Within PBE0-D3(BJ)//ωB97X-D3(BJ), the gas-phase EI fragmentation pathway LaOCl + e⁻ → LaO + Cl⁺ + 2e⁻ (remark: not checked against measurements) is found to have a 0 K thermochemical threshold energy of 17.85 eV.
Within ωB97M-V//ωB97X-D3(BJ), the gas-phase ion-pair formation e⁻ + SiH2(OEt)2 → SiH(OEt)2⁺ + H⁻ + e⁻ (remark: not checked against measurements) is found to have a 0 K thermochemical threshold energy of 9.35 eV.
the gas-phase dissociative ionization e⁻ + Cu(acac)(C2H4) → Cu(acac)⁺ + C2H4 + 2 e⁻ (acac: acetylacetonato) was studied in r²SCAN-D4//ωB97X-D3(BJ) (remark: not checked against measurements; the double hybrid and the other functionals disagree), where its 0 K thermochemical threshold energy equals 9.27 eV.
the gas-phase dissociative electron attachment e⁻ + AlF2(NH2) → AlF2 + NH2⁻ was studied in r²SCAN-D4//ωB97X-D3(BJ) (remark: not checked against measurements), where its 0 K thermochemical threshold energy equals 3.82 eV.
Within r²SCAN-D4//ωB97X-D3(BJ), the gas-phase EI fragmentation pathway WClBr2 + e⁻ → WBr2 + Cl⁺ + 2e⁻ (remark: not checked against measurements) is found to have a 0 K thermochemical threshold energy of 17.53 eV.
the gas-phase dissociative ionization e⁻ + AlH3(thf) → AlH2(thf)⁺ + H + 2 e⁻ (thf: tetrahydrofuran) was studied in B2GP-PLYP-D3(BJ)//ωB97X-D3(BJ) (remark: not checked against measurements), where its 0 K thermochemical threshold energy equals 8.55 eV.
Within CCSD(T)//ωB97X-D3(BJ), the gas-phase dissociative ionization e⁻ + GeH2(OMe) → GeH2⁺ (as loosely held pieces) + OCH3 + 2 e⁻ (remark: not checked against measurements) is found to have a 0 K thermochemical threshold energy of 11.55 eV.
the ionizing electron–La(OH)3 collision in the gas phase that yields the La(OH)2 cation, a neutral OH fragment and 2 free electrons was studied in B2GP-PLYP-D3(BJ)//ωB97X-D3(BJ) (remark: not checked against measurements), where its 0 K thermochemical threshold energy equals 10.15 eV.